| formula | system | method | remark | quadrupole coupling C_Q of ¹¹⁵In [MHz] | field-gradient asymmetry η |
|---|---|---|---|---|---|
| amorphous In-Ga-Zn oxide (In:Ga:Zn = 10:1:1) | In atom (bonded to 6 O at 2.13 to 2.29 Å), defect-free, quenched sample 1 | r²SCAN | such values missed their lab check, which had only other elements; a learned potential made the glass | -219 | 0.80 |